DFT results

* Rb3Au7 (space group Cmmm): r2SCAN+rVV10 width of the spectral range with hyperbolic behavior 0.15 eV, chroma C* 10, L* value 67, CIELAB a* 1, CIE 1976 colour parameter b* -10, minimum ħω_p over polarizations 2.55 eV
* CsCuZrTe3 (space group Cmcm): r2SCAN+rVV10 width of the spectral range with hyperbolic behavior 0.00 eV, chroma C* 15, L* value 68, CIELAB a* -3, CIE 1976 colour parameter b* 15, solar absorptance of a flat surface 66 %
* SrNiIn2 (space group Cmcm): r2SCAN width of the spectral range with hyperbolic behavior 0.00 eV, chroma C* 2, L* value 75, CIELAB a* 0.00, CIE 1976 colour parameter b* -2, minimum ħω_p over polarizations 3.31 eV
* MgHgSn (space group P4mm): r2SCAN width of the spectral range with hyperbolic behavior 0.00 eV, chroma C* 1, L* value 94, CIELAB a* 0.00, CIE 1976 colour parameter b* -1, minimum ħω_p over polarizations 6.27 eV
* AcAl2 (space group P63/mmc): r2SCAN width of the spectral range with hyperbolic behavior 0.00 eV, chroma C* 1, L* value 85, CIELAB a* -1, CIE 1976 colour parameter b* -1, minimum ħω_p over polarizations 3.82 eV
* SrAuCd (space group Pnma): r2SCAN width of the spectral range with hyperbolic behavior 0.00 eV, chroma C* 2, L* value 81, CIELAB a* 1, CIE 1976 colour parameter b* 2, minimum ħω_p over polarizations 3.68 eV
* CsAu (space group P63/mmc): r2SCAN+rVV10 width of the spectral range with hyperbolic behavior 0.00 eV, chroma C* 6, L* value 56, CIELAB a* 6, CIE 1976 colour parameter b* 1, minimum ħω_p over polarizations 1.53 eV
* PtBeSi (space group Pnma): r2SCAN width of the spectral range with hyperbolic behavior 0.00 eV, chroma C* 3, L* value 70, CIELAB a* -3, CIE 1976 colour parameter b* 2, minimum ħω_p over polarizations 4.26 eV
* YMg2S3 (space group C2/m): r2SCAN width of the spectral range with hyperbolic behavior 0.00 eV, chroma C* 6, L* value 42, CIELAB a* 4, CIE 1976 colour parameter b* 5, minimum ħω_p over polarizations 2.56 eV
* Ta2AlC MAX phase (space group P63/mmc): r2SCAN width of the spectral range with hyperbolic behavior 0.00 eV, chroma C* 5, L* value 72, CIELAB a* 3, CIE 1976 colour parameter b* 4, minimum ħω_p over polarizations 2.48 eV
* Ba6PdPt (space group R-3): r2SCAN width of the spectral range with hyperbolic behavior 0.00 eV, chroma C* 16, L* value 79, CIELAB a* -8, CIE 1976 colour parameter b* 13, minimum ħω_p over polarizations 1.93 eV
* Mg2Ag2Al (space group I4mm): r2SCAN width of the spectral range with hyperbolic behavior 0.00 eV, chroma C* 2, L* value 89, CIELAB a* 1, CIE 1976 colour parameter b* -1, minimum ħω_p over polarizations 6.27 eV
* HfMoSi (space group F-43m): r2SCAN width of the spectral range with hyperbolic behavior 0.00 eV, chroma C* 23, L* value 89, CIELAB a* -8, CIE 1976 colour parameter b* 22, minimum ħω_p over polarizations 2.82 eV
* ZrNi2Si2 (space group I4/mmm): r2SCAN width of the spectral range with hyperbolic behavior 0.00 eV, chroma C* 4, L* value 72, CIELAB a* 3, CIE 1976 colour parameter b* 2, minimum ħω_p over polarizations 4.67 eV
* PbIn2Zr2S4 (space group P-3m1): r2SCAN+rVV10 width of the spectral range with hyperbolic behavior 0.46 eV, chroma C* 11, L* value 73, CIELAB a* 10, CIE 1976 colour parameter b* -4, minimum ħω_p over polarizations 3.11 eV
* ordered NbSe0.5S1.5 (space group P-3m1): r2SCAN width of the spectral range with hyperbolic behavior 0.19 eV, chroma C* 19, L* value 63, CIELAB a* 5, CIE 1976 colour parameter b* 18, minimum ħω_p over polarizations 1.23 eV